DFT-r2SCAN predicts that diffusion of Co in the plane of the coincidence interface of Cu(111) with Si-terminated 3C-SiC(111) (13:9 coincidence cell, rotation angle 13.9°, SiC strained by -1.4% and -1.4%) (remark: this method missed its lab check; an idealized interface) has a migration barrier of the pair of substitutional Co and a vacancy on Cu sites (along [-101]) of 1.03 eV, a migration barrier of the pair of substitutional Co and a vacancy on Cu sites (along [1-21]) of 1.03 eV, a migration barrier of the Co interstitial or interstitialcy (along [-101]) of 1.24 eV and a migration barrier of the Co interstitial or interstitialcy (along [1-21]) of 1.24 eV.
optB86b-vdW on r²SCAN geometries gives vacancy-mediated migration of iron in C1 Mo2 [Pbcn, No. 60] (on the Mo site, paired with a V_Mo, axes a < c < b) (remark: not checked against measurements; activation energies built on it missed their lab check) a migration barrier (along [100]) of 2.54 eV, a upper bound on the migration barrier (in all three dimensions) of 2.78 eV and a top of the highest hop in which the guest moves (above the lowest guest-vacancy pair) of 1.99 eV.
PBEsol on HSE06 geometries predicts that the Si$_{\mathrm{Hf}}$-Ti$_{\mathrm{Hf}}$ complex in ferroelectric orthorhombic HfO$_{2}$ (-3 charge state, S = 3/2, symmetry close to C1) (remark: a state with opposed spins is lower; the ground state is unsure; the electron may be partly the host's own) has a net spin on all the Hf atoms of 0.28 electrons, a net spin on all the O atoms of 0.68 electrons, a net spin on all the Si atoms of 0.56 electrons and a net spin on all the Ti atoms of 1.48 electrons.
r²SCAN molecular dynamics predicts that one impact of a neutral 25 eV Ar atom on p(2×2)-reconstructed clean Ge(100) with buckled dimers (θ$_{i}$ = 0° from the normal, aim point 0.1 Å off the topmost Ge, impact parameter b = 0.10 Å (top Ge) and 1.87 Å (Ge, 1.6 Å deep), T$_{slab}$ = 0 K, at peak projectile force F$_{max}$) (remark: one trajectory, not a mean) has a force on the projectile of 56.5 eV/Å, a distance from the projectile to the nearest Ge atom of 1.49 Å and a kinetic energy of the projectile of 4.10 eV.
LC-ωPBE-D3(BJ)/SMD//B3LYP-D4 gives the aqueous cleavage of the Si-N bond of Si(OSiH3)2(NH2)-NHSiH3 (a cluster model of silicon oxynitride) by two HF (3 further explicit waters, etchant at 1 mol/L, its parts already together, associative path) (remark: this method missed its lab check) a Gibbs energy of the product complex relative to the separated reactants (25 °C) of -54.6 kJ/mol.
rev-vdW-DF2 predicts that an ordered monolayer of the alcohol C10H5F17O (R-OH → RO* + H*, R = 1H,1H,2H,2H-perfluorodecyl, H* on a surface anion) on bare rutile TiO2(110) (2.61 molecules per nm², 1 per cell) (remark: sensitive to the slab's thickness) has a number of gauche bonds in the tails of 0 per cell, a mean number of bonds to the surface of 1 per molecule and a bond length from the molecule's O to the surface's Ti of 1.82 Å.
r²SCAN on HSE06 geometries predicts that the Ge$_{\mathrm{Al}}$-N$_{\mathrm{O}}$ complex in alpha-Al$_{2}$O$_{3}$ (charge -1, spin 1/2, about C1 symmetry, nucleus: N with 1 Ge at 1.79 Å and 3 Al at 1.84 to 1.93 Å, part of the defect, 1.79 Å from the atom with the most spin) (remark: this charge is never the stable one; in a test radical the isotropic part was over 25% off the all-electron value) has an isotropic ¹⁴N hyperfine coupling a of 28.1 MHz and an axial ¹⁴N hyperfine coupling b (A∥ = a + 2b) of 5.67 MHz.
optB88-vdW//rev-vdW-DF2 predicts that the dissociation of adsorbed CCHCHC to adsorbed CHCHC and C on the Ru(0001) surface with atomic oxygen preadsorbed at a coverage of 9.8 nm⁻² (surface cell area 1.02 nm²) (remark: the same calculation in rev-vdW-DF2 missed its lab check on clean surfaces' barriers; the barrier may be too high, as the path starts above the reactants' lowest state) has an activation barrier from the adsorbed reactant of 2.38 eV, a reverse activation barrier from the separately adsorbed products of 0.89 eV and an energy of the transition state less that on the clean surface, both relative to the gas of 2.50 eV.
PBEsol on rescaled r²SCAN geometries gives P at a vacancy trap on the Zr sublattice of Si2 Zr1 [Cmcm, No. 63] (P coordination: 2 Si + 5 Zr, one Si relocated (Si site → Zr site)) (remark: not checked against measurements) a binding energy of interstitial P to the vacancy (positive if they attract, without zero-point energy) of 2.58 eV and a binding energy of interstitial P to the vacancy (positive if they attract, with zero-point energy from r2SCAN) of 2.57 eV.
HSE06 ΔSCF on r²SCAN geometries gives the Y$_{\mathrm{Zr}}$-V$_{\mathrm{O}}$ complex in monoclinic ZrO$_{2}$ (charge +1, on the O site with 3 Zr at 2.05 to 2.16 Å, atom: Y with 6 O at 2.16 to 2.31 Å, part of the defect) (remark: such values missed their lab check, which had only other elements) a core-level Y 3d binding-energy shift (relative to Y on Zr's site at charge -1) of 0.84 eV.
RPBE gives Rh (fcc) sigma-7 (321)[$\bar{1}$11] symmetric tilt grain boundary with Ru solute (1 solute atom per 0.81 nm²) (remark: only its sign in r2SCAN was checked against measurements) a Rice-Wang change in the work of separation per solute atom (negative if embrittling) (solute left where the cleavage finds it) of 0.55 eV.
r²SCAN on r²SCAN+rVV10 geometries predicts that a Cl atom (in Cl3HW; bonded to W; Cl-W 2.32 Å; one of 2 alike) of the adsorbed product of the step O-WCl4* + AlHMe2 → O-WHCl3* + AlMe2Cl (earlier: WCl5 binds at O-H and loses Cl as HCl) on α-cristobalite SiO$_{2}$(101) slab with single (Q3) silanols at a coverage of 4.9 nm⁻² (surface coverage 0.61 nm⁻²) (remark: the product may have lower forms) has a Bader charge of Cl (ground state) of -0.51 e, a Bader charge of Cl (with the core hole, counting its charge) of 0.09 e, an adsorbate's gain of Bader electrons with the core hole (which overstates the charge transfer) of 0.15 and a range of the initial-state Cl 2p3/2 shifts over the like atoms (highest less lowest) of 0.25 eV.
rev-vdW-DF2//r²SCAN+rVV10 predicts that the etch step (*Ge)(*GeF)(*Si)SiF → the surface without it + SiF2(g) (SiF2 leaving, with its neighbour's F; once the site has reacted with 1 F2) on bare p(2×2)-reconstructed Si$_{0.5}$Ge$_{0.5}$(100) with buckled dimers (1.22 nm² surface cell) (remark: not checked against measurements; for the first to leave a perfect terrace; it's only for a move to another site; one random arrangement of the alloy) has a reaction energy (to the adsorbed products, before desorption) of 2.08 eV.
DFT-PBEsol predicts that a 3-atom Co nanocluster on the CH$_{3}$-capped Si(111) surface, one CH$_{3}$ per top Si atom (lowest-energy structure found, unreacted with the surface) (remark: the same calculation in r2SCAN+rVV10 missed its lab check; may include a change of the surface itself; an atom lies within the surface; the lowest form lies wholly beneath the top layer; the flat form isn't level) has a binding energy per atom against isolated adatoms (positive if bound) of 0.48 eV, an energy to detach one atom as an isolated adatom of 0.97 eV and an energy per atom relative to the bulk metal of 0.70 eV.
DFT-r2SCAN gives the C$_{\mathrm{Si}}$-Ti$_{\mathrm{Si}}$ complex in 4H-SiC (4H polytype, charge -1, C1 symmetry, local vibrational mode: the 5th highest of 5, in a phonon gap) (remark: its lab check passed, but had no case like this) an isotope shift of the harmonic wavenumber (¹³C in place of ¹²C at the defect's C) of -3.0 cm-1.
RPBE predicts that C diffusion along the coincidence interface between Cu (111) and Ti (0001) (near-coincidence match 4:3, rotated through 30°, Ti layer strained in plane by -0.6% and -0.6%) (remark: the same calculation in r2SCAN missed its lab check; an idealized interface) has an energy of the substitutional C above the most stable state of C there of 0.74 eV.
DFT (LDA) predicts that Ru_Al at the Σ5(210)[001] STGB in RuAl (CsCl structure) (areal solute density 2.51 atoms/nm²) (remark: the functionals differ on the solute's moment) has a magnetic moment of the Ru solute of 0.00 μB.
r²SCAN+rVV10 predicts that the band of the torsion of OH bonded to Ga (the highest in wavenumber of 3 such; one mode per cell) at the reacting site after the step O-H* + MoO2Cl2 → O-MoO2Cl* + HCl on (110) face of GaAs whose topmost Ga atoms each carry one OH and whose topmost As atoms each carry one H (cell area 1.4 nm²) (remark: the product may have lower forms) has a harmonic wavenumber of 496 cm-1 and a harmonic wavenumber with D in place of H of 354 cm-1.
transition-state theory with Eckart tunneling on ωB97M-V//ωB97X-D3(BJ) predicts that the gas-phase reaction Al(CH3CH(CH3)O)(CH3)2 + SiCl(OSiH3)3 → Al(CH3)2Cl + Si(OSiH3)3(OCH(CH3)2) (second reactant: a molecular model of a chloride; surface modeled: silica) (remark: not checked against measurements; overstated, as the saddle lies below the reactants) has a log10 of the rate constant in cm³ molecule⁻¹ s⁻¹ (100 °C, high-pressure limit) of -14.5, a log10 of the rate constant in cm³ molecule⁻¹ s⁻¹ (200 °C, high-pressure limit) of -15.2, a log10 of the rate constant in cm³ molecule⁻¹ s⁻¹ (300 °C, high-pressure limit) of -15.6 and a log10 of the rate constant in cm³ molecule⁻¹ s⁻¹ (400 °C, high-pressure limit) of -15.8.
DD-PBE0 on HSE06 geometries gives the P$_{\mathrm{Si}}$-V$_{\mathrm{O}}$ complex in zircon-type ZrSiO$_{4}$ (charge 0, spin 1/2, about Cs symmetry, nucleus: O with 1 Si at 1.63 Å and 2 Zr at 2.12 to 2.28 Å, 5.77 Å from the atom with the most spin) an isotropic ¹⁷O hyperfine coupling a of -11.5 MHz, an axial ¹⁷O hyperfine coupling b (A∥ = a + 2b) of -0.64 MHz, a quadrupole coupling eQVzz/h of ¹⁷O of -2.99 MHz and a net spin on the atom (in its Voronoi cell) of 0.006 electrons.
ωB97M(2) with measured sublimation enthalpies gives the reaction Ni(EtCp)2(g) + 7 N2H4(g) → Ni(s) + 14 HCN(g) + 16 H2(g) (remark: the same calculation in ωB97M-V missed its lab check) a reaction enthalpy at 298 K of 11.37 eV.
DFT-PBEsol predicts that interfacial Fe at coincident Mo(001)/TiN(001) (solute coverage 1 atom per 0.79 nm², 8:9 coincidence cell, 45° rotation, TiN strained -0.7% and -0.7%) (remark: not checked against measurements; an idealized interface, with no sites tried inside the TiN) has a segregation energy from a substitutional site in bulk Mo (negative if bound) (most stable site) of -1.90 eV.
DFT-r2SCAN predicts that an O atom (bonded to 4 In; 3.87 Å from the defect) at interstitial H (charge +1; as a hydroxyl; nearest metals Ga at 2.5 Å, Ga at 2.6 Å, Ga at 2.6 Å, Zn at 2.7 Å and In at 2.8 Å) in amorphous 2:3:1 indium-gallium-zinc oxide (remark: such values missed their lab check; a learned potential made the glass) has a quadrupole coupling C_Q of ¹⁷O of -1.68 MHz and a field-gradient asymmetry η of 0.31.
PBEsol on HSE06 geometries predicts that the point defect Ge$_{\mathrm{P}}$ in cubic InP [F$\bar{4}$3m, No. 216] (charge 0, spin 1/2, about C1 symmetry, nucleus: P with 4 In at 2.55 to 2.57 Å, 4.25 Å from the atom with the most spin) (remark: sensitive to the k-mesh) has a net spin on the atom (in its Voronoi cell) of 0.038 electrons.
LAK on r²SCAN geometries gives a Zn atom (neighbours O at 1.97, 1.98, 2.01 and 2.02 Å; nearest metal Zn at 2.89 Å; 5.1 Å from the defect) at an O vacancy with one H 2.2 Å away (charge 0; as H on metal; the missing O was bonded to 2 Ga and 1 Zn; the metals nearest to the vacant site are Ga at 1.9 Å, Zn at 2.5 Å, Ga at 2.7 Å, Zn at 3.1 Å and Zn at 3.2 Å) in amorphous In-Ga-Zn oxide (In:Ga:Zn = 1:1:2) (remark: not checked against measurements; a learned potential made the glass; the isotropic part lacks core polarization; this form is never the stable one in HSE06) an isotropic ⁶⁷Zn hyperfine coupling of 18.5 MHz, a principal ⁶⁷Zn hyperfine value (smallest in size) of 17.4 MHz, a principal ⁶⁷Zn hyperfine value (middle in size) of 17.7 MHz and a principal ⁶⁷Zn hyperfine value (largest in size) of 20.5 MHz.
HISS gives a W vacancy near the interface of amorphous Al2O3 on monolayer WSe2 (3.2 Å into the monolayer WSe2 from interface 2, at a site bonded to 6 Se) (remark: one site in one model; includes a wider rearrangement of the stack; the carrier is trapped on other atoms nearby; not converged with the cell's size; a broken-symmetry spin state; the same calculation in HSE06 missed its lab check) an effective correlation energy U (charge -2) of 0.07 eV and an effective correlation energy U (charge -3) of 0.95 eV.
PBEsol on HSE06 geometries predicts that an O vacancy (charge -2; 4.5 Å into the orthorhombic Hf0.5Zr0.5O2 from the interface; nearest its centre are Zr at 1.8 Å, Zr at 2.0 Å and Hf at 2.1 Å) in a stack of o-Hf$_{0.5}$Zr$_{0.5}$O$_{2}$(100) on a-SiO$_{2}$ (remark: atoms' shifts narrowly missed their lab check; one small model of the interface; the alloy is an ordered stand-in) has an initial-state O 1s binding-energy shift caused by the defect (one atom 3.3 Å from the defect's centre) of -0.21 eV, an initial-state Hf 4f binding-energy shift caused by the defect (one atom 3.3 Å from the defect's centre) of -0.46 eV, an initial-state Zr 3d binding-energy shift caused by the defect (one atom 3.4 Å from the defect's centre) of -0.43 eV and an initial-state O 1s binding-energy shift caused by the defect (one atom 3.4 Å from the defect's centre) of -0.33 eV.
DFT-PBEsol predicts that cation-deficient wurtzite Zn$_{0.67}$Mg$_{0.33}$O with 2.08% of cation sites vacant to compensate In on 4.17% of cation sites (zero external stress, random alloy modelled by one Zn$_{29}$Mg$_{16}$In$_{2}$O$_{48}$ SQS) (remark: not checked against measurements) has a lattice constant a of 3.277 Å and a lattice constant c of 5.124 Å.
RPBE//r²SCAN+rVV10 gives the etch step *TiI2 + *I → TiI3(g) (the Ti is an adatom, and takes I from the terrace) on Ti(0001) with 3.4 I per nm² on its terrace (1.19 nm² cell) (remark: not checked against measurements; its electronic state is in doubt; r2SCAN+rVV10's magnetism here may be an artefact) a reaction energy (to the adsorbed product in its lowest form found) of -0.01 eV.
r²SCAN molecular dynamics predicts that the recoil ejection of W from the surface of O/W(110) at a coverage of 4.7 atoms/nm² (W kicked along the outward surface normal, bonded to the surface by 10 W-W and 2 W-O bonds, 1.15 Å beneath the topmost atom, 0.85 nm² supercell, T = 0 K) (remark: this method missed its lab check on differences between elements' cohesive energies; the free atom's calculated spin isn't the real one's; it probably has to squeeze past another atom) has a threshold recoil energy of 12.2 eV and a ratio of the threshold recoil energy to the frozen-atom removal energy of 1.12.
rev-vdW-DF2 on r²SCAN+rVV10 geometries gives the reaction Si-C + H2S → Si-SH + H-C of one molecule with one Si-C bond in organosilicate glass (SiCOH) with CH2 as a quarter of its bridges (modelled as Si32C16O48H32) (at one 1.84 Å bond picked as typical, with the attacked Si bonded to 3 O and 1 C, and the leaving C to 2 H and 2 Si at angles of 110°, 110° and 110° to the bond) (remark: the same calculation in r2SCAN+rVV10 missed its lab check on reaction energies; the glass is a bond-switching model) a reaction energy (from the free gas and the empty glass, negative if favourable) of 0.71 eV.
r²SCAN+rVV10 predicts that a shorted capacitor of polar (Pca21) HfO2 (001) between Ti-ended TiN(111) electrodes (8 cation planes thick, rock-salt TiN strained to fit the film, abrupt single-domain model, polarization counted from cubic fluorite, with 1 O added for each outermost cation at its top interface, polarized toward the top interface, at the interface that the polarization points away from) (remark: not checked against measurements) has an areal density of contacts from the film's O to the electrode's Ti of 22.9 per nm², a shortest length of contacts from the film's O to the electrode's Ti of 2.07 Å, a mean length of contacts from the film's O to the electrode's Ti of 2.16 Å, an areal density of contacts from the film's Hf to the electrode's Ti of 28.0 per nm², a shortest length of contacts from the film's Hf to the electrode's Ti of 2.92 Å and a mean length of contacts from the film's Hf to the electrode's Ti of 3.45 Å.